With r²SCAN, we obtain for Pd2PtZn (P4/mmm, No. 123) a plasma frequency of 6.00 eV, a Fermi-surface rms average of vF of 4.36 ×10⁵ m/s, an electrical resistivity times electron MFP of 6.89 ×10⁻¹⁶ Ω m², a minimum plasma energy ħω_p of 5.85 eV, a maximum plasma energy ħω_p of 6.29 eV and a resistivity–mean free path product along the best axis of 6.35 ×10⁻¹⁶ Ω m². With r²SCAN, we obtain for ZrIr (Cmcm, No. 63) a plasma frequency of 4.25 eV, a Fermi-surface rms average of vF of 6.13 ×10⁵ m/s, an electrical resistivity times electron MFP of 17.5 ×10⁻¹⁶ Ω m², a minimum plasma energy ħω_p of 2.41 eV, a maximum plasma energy ħω_p of 5.79 eV and a resistivity–mean free path product along the best axis of 9.85 ×10⁻¹⁶ Ω m². With r²SCAN, we obtain for La3Pd4Cu4 (Immm, No. 71) a plasma frequency of 3.22 eV, a Fermi-surface rms average of vF of 4.32 ×10⁵ m/s, an electrical resistivity times electron MFP of 22.6 ×10⁻¹⁶ Ω m², a minimum plasma energy ħω_p of 2.56 eV, a maximum plasma energy ħω_p of 3.66 eV and a resistivity–mean free path product along the best axis of 17.8 ×10⁻¹⁶ Ω m². Calculations on Y2CuGa (P21/m, No. 11) with r²SCAN yield a plasma frequency of 2.23 eV, a Fermi-surface rms average of vF of 2.78 ×10⁵ m/s, an electrical resistivity times electron MFP of 30.4 ×10⁻¹⁶ Ω m², a minimum plasma energy ħω_p of 1.81 eV, a maximum plasma energy ħω_p of 2.45 eV and a resistivity–mean free path product along the best axis of 25.6 ×10⁻¹⁶ Ω m². With r²SCAN, we obtain for Pd2RuSe2 (Ibam, No. 72) a plasma frequency of 2.03 eV, a Fermi-surface rms average of vF of 2.88 ×10⁵ m/s, an electrical resistivity times electron MFP of 36.6 ×10⁻¹⁶ Ω m², a minimum plasma energy ħω_p of 1.76 eV, a maximum plasma energy ħω_p of 2.24 eV and a resistivity–mean free path product along the best axis of 31.3 ×10⁻¹⁶ Ω m². Calculations on ScRh2Ga (P4/mmm, No. 123) with r²SCAN yield a plasma frequency of 2.98 eV, a Fermi-surface rms average of vF of 5.97 ×10⁵ m/s, an electrical resistivity times electron MFP of 34.5 ×10⁻¹⁶ Ω m², a minimum plasma energy ħω_p of 2.54 eV, a maximum plasma energy ħω_p of 3.71 eV and a resistivity–mean free path product along the best axis of 22.7 ×10⁻¹⁶ Ω m². With r²SCAN, we obtain for Chevrel-phase CeMo6Se8 a plasma frequency of 0.99 eV, a Fermi-surface rms average of vF of 1.16 ×10⁵ m/s, an electrical resistivity times electron MFP of 64.3 ×10⁻¹⁶ Ω m², a minimum plasma energy ħω_p of 0.81 eV, a maximum plasma energy ħω_p of 1.27 eV and a resistivity–mean free path product along the best axis of 41.5 ×10⁻¹⁶ Ω m². Calculations on LaRhPt (Imma, No. 74) with r²SCAN yield a plasma frequency of 3.78 eV, a Fermi-surface rms average of vF of 3.98 ×10⁵ m/s, an electrical resistivity times electron MFP of 14.3 ×10⁻¹⁶ Ω m², a minimum plasma energy ħω_p of 3.69 eV, a maximum plasma energy ħω_p of 3.86 eV and a resistivity–mean free path product along the best axis of 13.8 ×10⁻¹⁶ Ω m². Calculations on skutterudite SrRu4Sb12 with r²SCAN yield a plasma frequency of 1.59 eV, a Fermi-surface rms average of vF of 2.56 ×10⁵ m/s and an electrical resistivity times electron MFP of 58.1 ×10⁻¹⁶ Ω m². With r²SCAN, we obtain for TaO2 (Pbca) a plasma frequency of 0.45 eV, a Fermi-surface rms average of vF of 1.61 ×10⁵ m/s, an electrical resistivity times electron MFP of 473 ×10⁻¹⁶ Ω m², a minimum plasma energy ħω_p of 0.33 eV, a maximum plasma energy ħω_p of 0.57 eV and a resistivity–mean free path product along the best axis of 299 ×10⁻¹⁶ Ω m². Calculations on Ba4GaBi (C2/c, No. 15) with r²SCAN yield a plasma frequency of 1.22 eV, a Fermi-surface rms average of vF of 2.53 ×10⁵ m/s, an electrical resistivity times electron MFP of 92.5 ×10⁻¹⁶ Ω m², a minimum plasma energy ħω_p of 1.03 eV, a maximum plasma energy ħω_p of 1.44 eV and a resistivity–mean free path product along the best axis of 65.2 ×10⁻¹⁶ Ω m². With r²SCAN, we obtain for Zr3CoNiCuAl3 (P-6, No. 174) a plasma frequency of 1.69 eV, a Fermi-surface rms average of vF of 2.67 ×10⁵ m/s, an electrical resistivity times electron MFP of 50.2 ×10⁻¹⁶ Ω m², a minimum plasma energy ħω_p of 0.81 eV, a maximum plasma energy ħω_p of 2.69 eV and a resistivity–mean free path product along the best axis of 20.8 ×10⁻¹⁶ Ω m². With r²SCAN, we obtain for ordered Sc5As1.5P1.5 (P-62m, No. 189) a plasma frequency of 2.38 eV, a Fermi-surface rms average of vF of 2.40 ×10⁵ m/s, an electrical resistivity times electron MFP of 22.9 ×10⁻¹⁶ Ω m², a minimum plasma energy ħω_p of 2.03 eV, a maximum plasma energy ħω_p of 2.95 eV and a resistivity–mean free path product along the best axis of 16.4 ×10⁻¹⁶ Ω m². With r²SCAN, we obtain for CaLa (P-3m1, No. 164) a plasma frequency of 2.38 eV, a Fermi-surface rms average of vF of 3.21 ×10⁵ m/s, an electrical resistivity times electron MFP of 30.1 ×10⁻¹⁶ Ω m², a minimum plasma energy ħω_p of 2.15 eV, a maximum plasma energy ħω_p of 2.77 eV and a resistivity–mean free path product along the best axis of 22.1 ×10⁻¹⁶ Ω m². With r²SCAN, we obtain for Sc6SiAs2Te3 (C2/m, No. 12) a plasma frequency of 3.44 eV, a Fermi-surface rms average of vF of 5.20 ×10⁵ m/s, an electrical resistivity times electron MFP of 22.6 ×10⁻¹⁶ Ω m², a minimum plasma energy ħω_p of 2.56 eV, a maximum plasma energy ħω_p of 3.90 eV and a resistivity–mean free path product along the best axis of 17.8 ×10⁻¹⁶ Ω m². With r²SCAN, we obtain for Y3Au2Zn9 (Immm, No. 71) a plasma frequency of 3.75 eV, a Fermi-surface rms average of vF of 4.93 ×10⁵ m/s, an electrical resistivity times electron MFP of 19.4 ×10⁻¹⁶ Ω m², a minimum plasma energy ħω_p of 3.13 eV, a maximum plasma energy ħω_p of 4.75 eV and a resistivity–mean free path product along the best axis of 13.2 ×10⁻¹⁶ Ω m². Calculations on Cu7Zn (Fm-3m, No. 225) with r²SCAN yield a plasma frequency of 8.54 eV, a Fermi-surface rms average of vF of 10.7 ×10⁵ m/s and an electrical resistivity times electron MFP of 7.43 ×10⁻¹⁶ Ω m². With r²SCAN+rVV10, we obtain for La6SnS5 (C2/m, No. 12) a plasma frequency of 3.34 eV, a Fermi-surface rms average of vF of 5.12 ×10⁵ m/s, an electrical resistivity times electron MFP of 23.5 ×10⁻¹⁶ Ω m², a minimum plasma energy ħω_p of 3.18 eV, a maximum plasma energy ħω_p of 3.63 eV and a resistivity–mean free path product along the best axis of 20.7 ×10⁻¹⁶ Ω m². Calculations on AgCu3Mn4O12 (Im-3, No. 204) with r²SCAN+U yield a plasma frequency of 1.45 eV, a Fermi-surface rms average of vF of 1.25 ×10⁵ m/s, an electrical resistivity times electron MFP of 30.7 ×10⁻¹⁶ Ω m² and a spin polarisation of the current of 88 %. Calculations on FePd2Te6 (C2/m, No. 12) with r²SCAN+rVV10 yield a plasma frequency of 3.21 eV, a Fermi-surface rms average of vF of 4.37 ×10⁵ m/s, an electrical resistivity times electron MFP of 22.8 ×10⁻¹⁶ Ω m², a minimum plasma energy ħω_p of 2.93 eV, a maximum plasma energy ħω_p of 3.34 eV and a resistivity–mean free path product along the best axis of 21.4 ×10⁻¹⁶ Ω m². With r²SCAN, we obtain for SmMn6Sn6 (P6/mmm, No. 191) a plasma frequency of 3.42 eV, a Fermi-surface rms average of vF of 4.10 ×10⁵ m/s, an electrical resistivity times electron MFP of 19.8 ×10⁻¹⁶ Ω m², a minimum plasma energy ħω_p of 2.94 eV, a maximum plasma energy ħω_p of 3.64 eV and a resistivity–mean free path product along the best axis of 17.3 ×10⁻¹⁶ Ω m². With r²SCAN, we obtain for PtZnAl (Cmcm, No. 63) a plasma frequency of 7.01 eV, a Fermi-surface rms average of vF of 9.96 ×10⁵ m/s, an electrical resistivity times electron MFP of 10.4 ×10⁻¹⁶ Ω m², a minimum plasma energy ħω_p of 6.31 eV, a maximum plasma energy ħω_p of 7.73 eV and a resistivity–mean free path product along the best axis of 8.89 ×10⁻¹⁶ Ω m². Calculations on La2MgNi3Sb4 (P-4m2, No. 115) with r²SCAN yield a plasma frequency of 2.64 eV, a Fermi-surface rms average of vF of 3.93 ×10⁵ m/s, an electrical resistivity times electron MFP of 31.7 ×10⁻¹⁶ Ω m², a minimum plasma energy ħω_p of 2.23 eV, a maximum plasma energy ħω_p of 2.82 eV and a resistivity–mean free path product along the best axis of 28.9 ×10⁻¹⁶ Ω m². Calculations on Ag2BiV3S6 (P-62m, No. 189) with r²SCAN yield a plasma frequency of 1.47 eV, a Fermi-surface rms average of vF of 1.91 ×10⁵ m/s, an electrical resistivity times electron MFP of 48.3 ×10⁻¹⁶ Ω m², a minimum plasma energy ħω_p of 0.92 eV, a maximum plasma energy ħω_p of 1.67 eV and a resistivity–mean free path product along the best axis of 38.8 ×10⁻¹⁶ Ω m². With r²SCAN, we obtain for Cu9Au2Ge (P4/mmm, No. 123) a plasma frequency of 7.52 eV, a Fermi-surface rms average of vF of 9.53 ×10⁵ m/s, an electrical resistivity times electron MFP of 8.62 ×10⁻¹⁶ Ω m², a minimum plasma energy ħω_p of 7.42 eV, a maximum plasma energy ħω_p of 7.57 eV and a resistivity–mean free path product along the best axis of 8.33 ×10⁻¹⁶ Ω m². With r²SCAN+rVV10, we obtain for Sr2Pd3Bi4 (I4/mmm, No. 139) a plasma frequency of 3.62 eV, a Fermi-surface rms average of vF of 5.79 ×10⁵ m/s, an electrical resistivity times electron MFP of 23.6 ×10⁻¹⁶ Ω m², a minimum plasma energy ħω_p of 1.03 eV, a maximum plasma energy ħω_p of 4.37 eV and a resistivity–mean free path product along the best axis of 16.3 ×10⁻¹⁶ Ω m². Calculations on Ni2Pt (Pm, No. 6) with r²SCAN yield a plasma frequency of 5.04 eV, a Fermi-surface rms average of vF of 3.29 ×10⁵ m/s, an electrical resistivity times electron MFP of 8.39 ×10⁻¹⁶ Ω m², a minimum plasma energy ħω_p of 4.70 eV, a maximum plasma energy ħω_p of 5.45 eV and a resistivity–mean free path product along the best axis of 7.60 ×10⁻¹⁶ Ω m². Calculations on SrScBi2 (R-3m) with r²SCAN+rVV10 yield a plasma frequency of 3.28 eV, a Fermi-surface rms average of vF of 5.03 ×10⁵ m/s, an electrical resistivity times electron MFP of 24.7 ×10⁻¹⁶ Ω m², a minimum plasma energy ħω_p of 2.64 eV, a maximum plasma energy ħω_p of 3.56 eV and a resistivity–mean free path product along the best axis of 21.1 ×10⁻¹⁶ Ω m². Calculations on MgCo2Al9 (P6/mmm, No. 191) with r²SCAN yield a plasma frequency of 4.31 eV, a Fermi-surface rms average of vF of 6.75 ×10⁵ m/s, an electrical resistivity times electron MFP of 18.9 ×10⁻¹⁶ Ω m², a minimum plasma energy ħω_p of 3.87 eV, a maximum plasma energy ħω_p of 5.08 eV and a resistivity–mean free path product along the best axis of 12.8 ×10⁻¹⁶ Ω m². Calculations on YPtGa (Pnma, No. 62) with r²SCAN yield a plasma frequency of 4.05 eV, a Fermi-surface rms average of vF of 4.83 ×10⁵ m/s, an electrical resistivity times electron MFP of 15.4 ×10⁻¹⁶ Ω m², a minimum plasma energy ħω_p of 3.43 eV, a maximum plasma energy ħω_p of 4.39 eV and a resistivity–mean free path product along the best axis of 12.5 ×10⁻¹⁶ Ω m². With r²SCAN, we obtain for PdAgZn4 (Cmmm, No. 65) a plasma frequency of 8.18 eV, a Fermi-surface rms average of vF of 12.7 ×10⁵ m/s, an electrical resistivity times electron MFP of 9.41 ×10⁻¹⁶ Ω m², a minimum plasma energy ħω_p of 7.03 eV, a maximum plasma energy ħω_p of 8.70 eV and a resistivity–mean free path product along the best axis of 8.33 ×10⁻¹⁶ Ω m². With r²SCAN, we obtain for HfTi3Zn2 (P4/mmm) a plasma frequency of 3.16 eV, a Fermi-surface rms average of vF of 2.76 ×10⁵ m/s, an electrical resistivity times electron MFP of 15.7 ×10⁻¹⁶ Ω m², a minimum plasma energy ħω_p of 1.66 eV, a maximum plasma energy ħω_p of 3.69 eV and a resistivity–mean free path product along the best axis of 12.0 ×10⁻¹⁶ Ω m².